DFT-r2SCAN run on ordered Ga0.75Al0.25P [P-43m, cubic], Cr_Ga, alloy with ordered site occupancies finished: chromium Bader net charge at a total defect charge of +1 = 1.14 e, chromium Bader net charge at a total defect charge of 0 = 1.12 e, chromium Bader net charge at a total defect charge of -1 = 1.02 e, chromium Bader net charge at a total defect charge of -2 = 0.84 e
r2SCAN+rVV10 run on Mg3CdTe4 [P-43m], Cr on Cd's site, an ordered alloy finished: chromium Bader net charge at a total defect charge of +1 = 1.06 e, chromium Bader net charge at a total defect charge of 0 = 0.97 e, chromium Bader net charge at a total defect charge of -1 = 0.69 e